- TiZnAl2 (space group P4/mmm): r2SCAN+rVV10 density ρ 4.65 g/cm³, E_hull (compound itself excluded from the hull) -13 meV atom⁻¹, E_coh per atom 3.95 eV per atom, DOS at EF 0.30 per eV per atom
- hexagonal Zr5CuSb3 (space group No. 193): r2SCAN V/N 20.8 Å3/atom
- monoclinic Tl3S2 (space group No. 4): r2SCAN+rVV10 density ρ 7.84 g/cm³, E_hull (compound itself excluded from the hull) 51 meV atom⁻¹, E_coh per atom 2.96 eV per atom
- rhombohedral In3GaO6 (space group No. 148): r2SCAN heat of formation -1.89 eV per atom
- Cu2GaBS4 (space group I-4): r2SCAN heat of formation -0.57 eV per atom
- tetragonal CaCeV2O8 (space group No. 119): r2SCAN+rVV10 density ρ 4.18 g/cm³, E_hull (compound itself excluded from the hull) -40 meV atom⁻¹, E_coh per atom 6.39 eV per atom
- tetragonal Cs2IrOCl5 (space group No. 107), (101)-oriented surface: r2SCAN surface energy γ 0.09 J m⁻²
- MoTcB (space group Cmcm): r2SCAN B0 318 GPa
- trigonal PbSi3O8 (space group No. 154): r2SCAN V/N 14.0 Å3/atom
- ZrGe2O6 (space group P42/mnm), temperature: 900, bands: hse06, carriers: holes, doping: 19: strained cells' levels (r2SCAN, without spin-orbit coupling) deformation potential constant for holes 0.7 eV
- trigonal Hf3OsCu2 (space group No. 164): Meep, on r2SCAN wire grid polarizer contrast ratio at 365 nm 26.1 dB, transmission of the wire grid at 365 nm 65 %
- MgMoN2 (space group P63/mmc): r2SCAN calculated minimum direct band gap 1.78 eV
- SnMoO2 (space group C2/m): r2SCANh density ρ 7.02 g/cm³, E_hull (compound itself excluded from the hull) 198 meV atom⁻¹
- monoclinic Y4Te3Se2S2 (space group No. 12): r2SCAN+rVV10 heat of formation -1.91 eV per atom
- Tl3VSe4 (space group I-43m): phonons at Γ and the response to a field (r2SCAN+rVV10) static dielectric constant εs (AMSET input) 20.6, effective polar optical phonon energy ħω_po 13 meV
- Pb3(BO3)2 (space group C2/m): r2SCAN heat of formation -1.89 eV per atom